the gas-phase abstraction W(CH3)6 + NH2 → W(CH2)(CH3)5 + NH3
functional: transition-state theory with Eckart tunneling on PBE0-D3(BJ)//ωB97X-D3(BJ)
remark: not checked against measurements
log10 of the rate constant in cm³ molecule⁻¹ s⁻¹ (100 °C, high-pressure limit): -13.6
log10 of the rate constant in cm³ molecule⁻¹ s⁻¹ (200 °C, high-pressure limit): -13.5
log10 of the rate constant in cm³ molecule⁻¹ s⁻¹ (300 °C, high-pressure limit): -13.4
log10 of the rate constant in cm³ molecule⁻¹ s⁻¹ (400 °C, high-pressure limit): -13.3

clean Ni(111), ordered monolayer of the sulfonic acid C12H26O3S (R-SO3H → RSO3* + ½ H2, R = dodecyl), 3.85 molecules per nm², 1 per cell
functional: r²SCAN+rVV10 on rev-vdW-DF2 geometries
remark: not checked against measurements
reaction energy per molecule (from the uncoated surface and the gas, negative if favourable): -2.37 eV
work function of the uncoated surface: 5.00 eV

TaC(001)/Pca2_1-Hf0.5Zr0.5O2(001)/TaC(001) capacitor under short-circuit boundary conditions, 8 cation planes thick, ordered alloy, rock-salt TaC strained to fit the film, abrupt single-domain model, polarization counted from cubic fluorite, planes counted from the interface that the polarization points away from
functional: r²SCAN+rVV10
remark: not checked against measurements; the electrode is strained by up to 5.3%
out-of-plane polar cation-anion offset in cation plane 2: 0.30 Å
out-of-plane polar cation-anion offset in cation plane 3: 0.21 Å
out-of-plane polar cation-anion offset in cation plane 4: 0.22 Å
out-of-plane polar cation-anion offset in cation plane 5: 0.23 Å
out-of-plane polar cation-anion offset in cation plane 6: 0.22 Å
out-of-plane polar cation-anion offset in cation plane 7: 0.22 Å

reaction Zr(CH3CH(CH2)CH3)F3* + H* → ZrF3* + CH3CH(CH3)CH3* on Al-terminated D023-ZrAl3(110)
functional: rev-vdW-DF2
remark: this method puts whole depositions too far uphill
reaction energy (each species adsorbed separately): 0.32 eV